{"formula": "Ho2Ir2Si (holmium iridium silicide)", "sg": "C2/c", "xc": "r2SCAN meta-GGA", "ρλ figure of merit [10⁻¹⁶ Ω m²]": 20.2, "resistivity × electron MFP, best axis [10⁻¹⁶ Ω m²]": 14.0, "resistivity × electron MFP, worst axis [10⁻¹⁶ Ω m²]": 27.4, "net transport spin polarization along the majority-spin direction [%]": 0.00}
{"formula": "Hf3Si2 (hafnium silicide)", "sg": "P4/mbm", "xc": "r2SCAN meta-GGA", "ρλ figure of merit [10⁻¹⁶ Ω m²]": 14.8, "resistivity × electron MFP, best axis [10⁻¹⁶ Ω m²]": 11.4, "resistivity × electron MFP, worst axis [10⁻¹⁶ Ω m²]": 17.4, "net transport spin polarization along the majority-spin direction [%]": 0.00}
{"formula": "shandite-type Co3Sn2S2", "xc": "r2SCAN meta-GGA", "ρλ figure of merit [10⁻¹⁶ Ω m²]": 65.4, "resistivity × electron MFP, best axis [10⁻¹⁶ Ω m²]": 64.2, "resistivity × electron MFP, worst axis [10⁻¹⁶ Ω m²]": 67.8, "net transport spin polarization along the majority-spin direction [%]": 100}
{"formula": "ZnAl5O8 (zinc aluminum oxide)", "sg": "F-43m", "xc": "r2SCAN meta-GGA", "ρλ figure of merit [10⁻¹⁶ Ω m²]": 33.4, "resistivity × electron MFP, best axis [10⁻¹⁶ Ω m²]": 33.4, "resistivity × electron MFP, worst axis [10⁻¹⁶ Ω m²]": 33.4, "net transport spin polarization along the majority-spin direction [%]": 0.00}
{"formula": "Ti4ZnN2 (titanium zinc nitride)", "sg": "Cmcm", "xc": "r2SCAN meta-GGA", "ρλ figure of merit [10⁻¹⁶ Ω m²]": 19.8, "resistivity × electron MFP, best axis [10⁻¹⁶ Ω m²]": 11.3, "resistivity × electron MFP, worst axis [10⁻¹⁶ Ω m²]": 46.2, "net transport spin polarization along the majority-spin direction [%]": 0.00}
{"formula": "Sr4Rh3C5 (strontium rhodium carbide)", "sg": "C2/m", "xc": "r2SCAN meta-GGA", "ρλ figure of merit [10⁻¹⁶ Ω m²]": 44.2, "resistivity × electron MFP, best axis [10⁻¹⁶ Ω m²]": 18.4, "net transport spin polarization along the majority-spin direction [%]": 0.00}
{"formula": "Y-Mg-Pd compound Y2MgPd2", "sg": "P4/mbm", "xc": "r2SCAN meta-GGA", "ρλ figure of merit [10⁻¹⁶ Ω m²]": 15.6, "resistivity × electron MFP, best axis [10⁻¹⁶ Ω m²]": 14.8, "resistivity × electron MFP, worst axis [10⁻¹⁶ Ω m²]": 17.4, "net transport spin polarization along the majority-spin direction [%]": 0.00}
{"formula": "Hf-Co-In compound Hf2CoIn", "sg": "P4/mmm", "xc": "r2SCAN meta-GGA", "ρλ figure of merit [10⁻¹⁶ Ω m²]": 14.6, "resistivity × electron MFP, best axis [10⁻¹⁶ Ω m²]": 13.6, "resistivity × electron MFP, worst axis [10⁻¹⁶ Ω m²]": 15.1, "net transport spin polarization along the majority-spin direction [%]": 19}
{"formula": "MgIn5O8", "sg": "F-43m", "xc": "r2SCAN meta-GGA", "ρλ figure of merit [10⁻¹⁶ Ω m²]": 43.3, "resistivity × electron MFP, best axis [10⁻¹⁶ Ω m²]": 43.3, "resistivity × electron MFP, worst axis [10⁻¹⁶ Ω m²]": 43.3, "net transport spin polarization along the majority-spin direction [%]": 0.00}
{"formula": "BaPt3Si (barium platinum silicide)", "sg": "P4mm", "xc": "r2SCAN meta-GGA", "ρλ figure of merit [10⁻¹⁶ Ω m²]": 33.8, "resistivity × electron MFP, best axis [10⁻¹⁶ Ω m²]": 30.1, "resistivity × electron MFP, worst axis [10⁻¹⁶ Ω m²]": 36.0, "net transport spin polarization along the majority-spin direction [%]": 0.00}
{"formula": "Cu3AsSe4", "sg": "I-42m", "xc": "r2SCAN+rVV10", "ρλ figure of merit [10⁻¹⁶ Ω m²]": 51.4, "resistivity × electron MFP, best axis [10⁻¹⁶ Ω m²]": 48.3, "resistivity × electron MFP, worst axis [10⁻¹⁶ Ω m²]": 58.8, "net transport spin polarization along the majority-spin direction [%]": 0.00}
{"formula": "1T'-TaTe2", "sg": "C2/m", "xc": "r2SCAN meta-GGA", "ρλ figure of merit [10⁻¹⁶ Ω m²]": 38.1, "resistivity × electron MFP, best axis [10⁻¹⁶ Ω m²]": 18.4, "resistivity × electron MFP, worst axis [10⁻¹⁶ Ω m²]": 84.1, "net transport spin polarization along the majority-spin direction [%]": 0.00}
{"formula": "NiAs-type ScTe", "sg": "P63/mmc", "xc": "DFT (PBEsol)", "ρλ figure of merit [10⁻¹⁶ Ω m²]": 17.6, "resistivity × electron MFP, best axis [10⁻¹⁶ Ω m²]": 13.2, "resistivity × electron MFP, worst axis [10⁻¹⁶ Ω m²]": 21.2, "net transport spin polarization along the majority-spin direction [%]": 0.00}
{"formula": "LaCr2Si2C", "sg": "P4/mmm", "xc": "r2SCAN meta-GGA", "ρλ figure of merit [10⁻¹⁶ Ω m²]": 29.0, "resistivity × electron MFP, best axis [10⁻¹⁶ Ω m²]": 26.3, "resistivity × electron MFP, worst axis [10⁻¹⁶ Ω m²]": 36.3, "net transport spin polarization along the majority-spin direction [%]": 0.00}
{"formula": "TaNb2VTe8", "sg": "P-1", "xc": "r2SCAN meta-GGA", "ρλ figure of merit [10⁻¹⁶ Ω m²]": 81.1, "resistivity × electron MFP, best axis [10⁻¹⁶ Ω m²]": 58.9, "resistivity × electron MFP, worst axis [10⁻¹⁶ Ω m²]": 119.1, "net transport spin polarization along the majority-spin direction [%]": -33}
{"formula": "ScNiGe (scandium nickel germanide)", "sg": "Pnma", "xc": "r2SCAN meta-GGA", "ρλ figure of merit [10⁻¹⁶ Ω m²]": 16.9, "resistivity × electron MFP, best axis [10⁻¹⁶ Ω m²]": 10.6, "resistivity × electron MFP, worst axis [10⁻¹⁶ Ω m²]": 30.7, "net transport spin polarization along the majority-spin direction [%]": 0.00}